Within r2SCAN+rVV10, Rb2KMg2Cl7 (space group I4/mmm) is found to have an electron density-of-states effective mass of 0.43 mₑ, an effective density of states in the conduction band at 300 K of 7e+18 cm⁻³, an energy of the next conduction band above the lowest one of 0.45 eV, an effective mass of a hole (m*_h) of 5.4 mₑ, a density of states effective mass of holes of 11 mₑ and a hole effective density of states (Nv) at 300 K of 8.9e+20 cm⁻³.
Within r2SCAN, SrCu₄Bi (space group F4̄3m, no. 216) is found to have a C11 of 99.6 GPa, a C12 of 69.3 GPa and a C44 of 24.0 GPa.
Recoil-free γ-ray resonance absorption by iridium-193 in Ba₂IrGa₃ (space group P6₃/mmc, no. 194) was studied in r2SCAN, where its Ir Mössbauer isomer shift with respect to iridium metal equals 0.01 mm/s.
CuNiFe₄O₈ (space group C2/m, no. 12) was studied in r2SCAN+U, where its rate of change of the band gap with pressure equals -11.2 meV/GPa, its calculated volume deformation potential of the band gap a_V equals 2.16 eV, its calculated rate of change of the minimum vertical gap with the natural logarithm of volume equals 2.21 eV, its fractional change in magnetic moment per fractional change in volume equals 0.14 and its hydrostatic bulk modulus equals 193 GPa.